With harmonic transition-state theory on r2SCAN+rVV10//rev-vdW-DF2, we obtain for the reaction WOF3* → WOF2* + F* on Si-terminated tetragonal WSi2(112) (remark: the same calculation in rev-vdW-DF2 missed its lab check on barriers; no saddle, as the path falls straight to the products) a decadic logarithm of the forward rate coefficient in s⁻¹ at 200 °C of 13.0, a decadic logarithm of the forward rate coefficient in s⁻¹ at 300 °C of 13.1, a decadic logarithm of the forward rate coefficient in s⁻¹ at 400 °C of 13.1 and a log10 of the reverse rate constant in s⁻¹ at 300 °C, per site at unit coverages of 7.6.

Calculations on the reaction Ti(N(CH3)2)2Cl* → Ti(N(CH3)2)2* + Cl* on Si-terminated C49-TiSi2(021) (axes a < c < b) with harmonic transition-state theory on optB88-vdW//rev-vdW-DF2 (remark: the same calculation in rev-vdW-DF2 missed its lab check on barriers) yield a decadic logarithm of the forward rate coefficient in s⁻¹ at 200 °C of 8.1, a decadic logarithm of the forward rate coefficient in s⁻¹ at 300 °C of 9.1, a decadic logarithm of the forward rate coefficient in s⁻¹ at 400 °C of 9.9 and a log10 of the reverse rate constant in s⁻¹ at 300 °C, per site at unit coverages of 8.2.

Calculations on CH₃CH₂CH₂CH₂(a) → CH₃CH₂CHCH₂(a) + H(a) on the Ir(211) facet with harmonic transition-state theory on rev-vdW-DF2 (remark: this method missed its lab check on barriers) yield a decadic logarithm of the forward rate coefficient in s⁻¹ at 200 °C of 12.0, a decadic logarithm of the forward rate coefficient in s⁻¹ at 300 °C of 12.1, a decadic logarithm of the forward rate coefficient in s⁻¹ at 400 °C of 12.2 and a log10 of the reverse rate constant in s⁻¹ at 300 °C, per site at unit coverages of 4.2.

With harmonic transition-state theory on RPBE//rev-vdW-DF2, we obtain for AlH₂(a) → AlH(a) + H(a) on the Cu(111) facet a decadic logarithm of the forward rate coefficient in s⁻¹ at 200 °C of 12.8, a decadic logarithm of the forward rate coefficient in s⁻¹ at 300 °C of 12.8, a decadic logarithm of the forward rate coefficient in s⁻¹ at 400 °C of 12.9 and a log10 of the reverse rate constant in s⁻¹ at 300 °C, per site at unit coverages of 11.3.

With harmonic transition-state theory on rev-vdW-DF2, we obtain for CH₃CCC(CH₃)O* dissociation to CH₃C(O)CCCH₂* + H* over the Ru/Si-terminated CsCl-type RuSi(110) slab (remark: this method missed its lab check on barriers) a decadic logarithm of the forward rate coefficient in s⁻¹ at 200 °C of 6.2, a decadic logarithm of the forward rate coefficient in s⁻¹ at 300 °C of 7.3, a decadic logarithm of the forward rate coefficient in s⁻¹ at 400 °C of 8.1, a log10 of the reverse rate constant in s⁻¹ at 300 °C, per site at unit coverages of 9.4 and a log10 of the reactive sticking coefficient at 300 °C of 0.0.

With harmonic transition-state theory on optB88-vdW//rev-vdW-DF2, we obtain for the reaction H₂O₂* + Cl* → OOH* + HCl* on the Rh(111) surface (remark: the same calculation in rev-vdW-DF2 missed its lab check on barriers; only an estimate, as no saddle converged) a log10 of the forward rate constant in site⁻¹ s⁻¹ at 200 °C and unit coverages of 2.7, a log10 of the forward rate constant in site⁻¹ s⁻¹ at 300 °C and unit coverages of 4.7 and a log10 of the forward rate constant in site⁻¹ s⁻¹ at 400 °C and unit coverages of 6.0.

With harmonic transition-state theory on rev-vdW-DF2, we obtain for CH₂C(CH₂)CH₂O(a) → CH₂C(CH₂)CHO(a) + H(a) on the Ru(0001) facet (remark: this method missed its lab check on barriers) a decadic logarithm of the forward rate coefficient in s⁻¹ at 200 °C of 9.4, a decadic logarithm of the forward rate coefficient in s⁻¹ at 300 °C of 10.1, a decadic logarithm of the forward rate coefficient in s⁻¹ at 400 °C of 10.6 and a log10 of the reverse rate constant in s⁻¹ at 300 °C, per site at unit coverages of 6.0.

Calculations on the elementary step Ta(NH₂)Cl₅* → Ta(HCl)(NH)Cl₄* on the N termination of ε-TaN(10-11) with harmonic transition-state theory on r2SCAN+rVV10//rev-vdW-DF2 (remark: the same calculation in rev-vdW-DF2 missed its lab check on barriers; the barrier may be too low, as DFT didn't follow the whole path) yield a decadic logarithm of the forward rate coefficient in s⁻¹ at 200 °C of -5.6, a decadic logarithm of the forward rate coefficient in s⁻¹ at 300 °C of -2.1, a decadic logarithm of the forward rate coefficient in s⁻¹ at 400 °C of 0.3 and a lg(k_rev/s⁻¹) at 300 °C of 0.7.

Calculations on the reaction Mo(C2H4)Cl3* → MoCl3* + C2H4* on Mo(110) with harmonic transition-state theory on rev-vdW-DF2 (remark: this method missed its lab check on barriers; further bonds break past the saddle) yield a decadic logarithm of the forward rate coefficient in s⁻¹ at 200 °C of 6.6, a decadic logarithm of the forward rate coefficient in s⁻¹ at 300 °C of 7.7, a decadic logarithm of the forward rate coefficient in s⁻¹ at 400 °C of 8.5 and a log10 of the reverse rate constant in s⁻¹ at 300 °C, per site at unit coverages of 12.0.

With harmonic transition-state theory on RPBE//rev-vdW-DF2, we obtain for the reaction Ti(NH3)I3* → TiI3* + NH3* on N/Ti-terminated TiN(100) (remark: the saddle has no imaginary mode on a rigid slab) a decadic logarithm of the forward rate coefficient in s⁻¹ at 200 °C of 8.5, a decadic logarithm of the forward rate coefficient in s⁻¹ at 300 °C of 9.2 and a decadic logarithm of the forward rate coefficient in s⁻¹ at 400 °C of 9.7.

Calculations on the reaction CH3N* → CH3* + N* on Si-terminated IrSi(011) (axes b < a < c) with harmonic transition-state theory on rev-vdW-DF2 (remark: this method missed its lab check on barriers) yield a decadic logarithm of the forward rate coefficient in s⁻¹ at 200 °C of -8.3, a decadic logarithm of the forward rate coefficient in s⁻¹ at 300 °C of -4.5, a decadic logarithm of the forward rate coefficient in s⁻¹ at 400 °C of -1.9 and a log10 of the reverse rate constant in s⁻¹ at 300 °C, per site at unit coverages of -4.7.

With harmonic transition-state theory on RPBE//rev-vdW-DF2, we obtain for the surface reaction CH₃O_ads → HCHO_ads + H_ads on IrAl(110), Al/Ir termination a decadic logarithm of the forward rate coefficient in s⁻¹ at 200 °C of 2.9, a decadic logarithm of the forward rate coefficient in s⁻¹ at 300 °C of 4.6, a decadic logarithm of the forward rate coefficient in s⁻¹ at 400 °C of 5.7 and a log10 of the reverse rate constant in s⁻¹ at 300 °C, per site at unit coverages of 5.0.